First-principles data

PBEsol on HSE06 geometries predicts that Sn on Ga's site next to a vacancy of Ga in wurtzite GaN [P63mc] (charge +1, spin 3/2, about Cs symmetry, nucleus: Ga with 4 N at 1.92 to 1.95 Å, 3.91 Å from the atom with the most spin, mean of 2 alike) (remark: the ground state is unsure; the isotropic part lacks core polarization) has an isotropic hf interaction constant a of ⁶⁹Ga of -29.6 MHz and a dipolar hyperfine coupling T(⁶⁹Ga) (A∥ = A_iso + 2T) of -0.67 MHz.